## FePtPdCu intermetallic (F-43m, no. 216)
MACE-MPA-0 (machine-learned potential) results
C11: 157.9 GPa
C12: 196.4 GPa
C44: 106.9 GPa